formula; space group; method; net moment [μB per atom]
CaB2O4; Ama2; PBE; 0.00
MgSnN2; R-3m; r2SCAN; 0.00
SrNiF4; Cmc21; r2SCAN; 0.00
NbMoO2F4; Imm2; r²SCAN+U; 0.00
Be3As2; Ia-3; r²SCAN+rVV10; 0.00
Cs4Mn3F13; P4/mmm; r2SCAN; 0.60
LuTaO4; P21212; r²SCANh; 0.00
Ni3Bi2Se2; R-3m; r2SCAN; 0.00